* Mn₂Rh₃Si in Cmmm, No. 65: DFT-r2SCAN magnetisation 1.34 T, spin polarisation at Fermi level 31 %
* ScPd2AuZn2 in P-3m1: DFT-r2SCAN mean Bader charge (Sc) 1.66 e, mean Bader charge (Pd) -0.76 e, mean Bader charge (Au) -0.90 e, mean Bader charge (Zn) 0.38 e
* Br₆LiTlZn₂ in C2/c, No. 15: r²SCAN+rVV10 band centre from the valence band top (filled shells, Br 4p) -2.10 eV
* Am₂C₃N₆ in C2/m, No. 12: DFT-r2SCAN mean Bader charge (Am) 2.09 e, mean Bader charge (C) 1.77 e, mean Bader charge (N) -1.58 e